With r2SCAN, we obtain for N_O-H complex near the a-HfO2/a-InGaZn4O7 interface (6.7 Å into the a-InGaZn4O7 from interface 1) (remark: one site in one model; one charge is only metastable; the glass itself may hold the carrier; the passivant doesn't stay bonded at the defect; includes a wider rearrangement of the stack; an unsure charge correction; its depth differs with its charge; the same calculation in HSE06 missed its lab check) a defect level (+5/+4) above E_V of a-InGaZn4O7 of 2.10 eV.
With HSE06, we obtain for interstitial carbon near the interface between amorphous Al2O3 and the underlying amorphous InGaZn4O7 (1.3 Å into the amorphous Al2O3 from interface 2, bonded to 2 O + 1 Zn at charge +2, bonded to 1 Al + 1 In + 2 O at charge 0) (remark: one site in one model; one charge is only metastable; includes a wider rearrangement of the stack; not converged with the cell's size; its depth differs with its charge; this method missed its lab check) a defect level (+2/+1) above E_V of a-InGaZn4O7 of 3.16 eV, an E_C − E_t (+2/+1, a-InGaZn4O7) of -0.69 eV, a defect level (+2/+1) above E_V of a-Al2O3 of 3.19 eV, an E_C − E_t (+2/+1, a-Al2O3) of 2.25 eV, a defect level (+2/0) above E_V of a-InGaZn4O7 of 2.83 eV and an E_C − E_t (+2/0, a-InGaZn4O7) of -0.36 eV.